DFT results

Crystal, System, Theory, Result
gas-phase silylation reaction Al(CH₃)₂Cl + SiH₂Cl₂ → Al(SiHCl₂)(CH₃)Cl + CH₄, -, ωB97X-D3(BJ), interatomic distance R(Al-Si) of the newly created bond in the first product 2.43 Å; Al–Si Mayer bond order in the first product (new bond) 0.84; net atomic charge of Al in the first product by Hirshfeld partitioning 0.48 e; new H–C bond length in the second product 1.10 Å; Mayer bond order of the new H-C bond in the second product 1.00
gas-phase reaction Al(CH3CH(CH3)O)(CH3)2 + SiH(OSiH3)3 → Al(Si(OSiH3)3)(CH3CH(CH3)O)(CH3) + CH4, second reactant: a molecular model of a hydride; surface modeled: silica, ωB97X-D3(BJ), interatomic distance R(Al-Si) of the newly created bond in the first product 2.44 Å; Al–Si Mayer bond order in the first product (new bond) 0.85; net atomic charge of Al in the first product by Hirshfeld partitioning 0.48 e; new H–C bond length in the second product 1.10 Å; Mayer bond order of the new H-C bond in the second product 1.00
gaseous Al(SiH3)Cl2, -, PBE0-D3(BJ), distance from the central Al to the ligand Si atom 2.430 Å; distance from the central Al to the ligand Cl atom 2.090 Å; IAO net atomic charge on the central aluminum atom 0.82 e; Bader charge of the central Al atom 2.19 e